crystal  space group  system  functional  remark  result  observed
Zn8Se5Te3  P3m1  -  PBEsol  -  bulk modulus 58 GPa  -
intermetallic Ir3Au  Cmmm, no. 65  at the lattice parameters of Pt3Au  HSE06  -  density of states within about 0.2 eV of the Fermi level 1.085 states/eV per atom  -
intermetallic MgCd2Ir9  Imm2, no. 44  -  r²SCAN  -  density of states within about 0.4 eV of the Fermi level 0.616 states/eV per atom; highest zone-centre vibration of the computed cell 327.6 cm⁻¹; energy of mixing from MgIr3 and CdIr3 in the Imm2 structure -4.675 meV/atom  -
BaSeWO6  P3, no. 143  -  PBEsol  without LO-TO splitting  top optical phonon 919 cm-1  -
RbKSeS  P3m1, no. 156  -  r²SCAN  -  energy of formation -1.10 eV/atom  -
intermetallic MgLaCu2Al  I-4m2, no. 119  -  HSE06  -  density of states within about 0.2 eV of the Fermi level 0.636 states/eV per atom  -
Sc2InAl2N5  C2/m  +2% biaxial strain in the (001) plane, other dimensions held  PET-OMat-S (machine-learned potential)  -  energy relative to the unstrained cell 11.60 meV/atom; mean in-plane stress, positive in tension 8.285 GPa  -
ordered MgSe0.5Te0.5  R-3m, no. 166  -  PBEsol  -  lowest optical phonon at the zone centre (negative if imaginary) 78.79 cm⁻¹; mean electronic relative permittivity 7.941; long-wavelength refractive index (mean over directions) 2.818  -
manganese iridium cobalt silicide MnIrCoSi  F-43m, no. 216  external pressure of 12 GPa  HISS  -  net moment 1.25 μB/atom  -
scandium ruthenium cobalt carbide ScRuCo2C  P4/mmm, no. 123  ε_biax = +1% in the (001) plane  HSE06  doubtful  volume 12.3 Å³/atom  -
In2Ga3P2As3  Imm2  +2% biaxial strain in the (001) plane  PET-MAD-S 1.6 (machine-learned potential)  -  lowest optical phonon at the zone centre (negative if imaginary) 52.38 cm⁻¹  -
Ag2LiAsTe4  I-4, no. 82  -  PET-OMAD-S (machine-learned potential)  -  shear modulus (Hill average) 8.34 GPa; Young's modulus (Hill average) 23.17 GPa; elastic constant C11 43.09 GPa; elastic constant C12 33.72 GPa; elastic constant C13 29.72 GPa; elastic constant C33 40.05 GPa  -
gamma-InSe  -  -  evGW@r2SCAN  -  computed smallest direct gap 1.540 eV  smallest direct gap = 1.35 eV (rhombohedral)
Cd3ZnO4  P-43m  -  HSE06  -  volume 15.1 Å³/atom  -
LaAlSeS  Pm, no. 6  -  TPSS  doubtful: the cell and its end members may not have kept one structure  energy of mixing from LaAlSe2 and LaAlS2 in the P21/m structure 16.21 meV/atom  -
KNa2SbSe3S  Cm, no. 8  -  PBEsol  -  volume 26.9 Å³/atom  -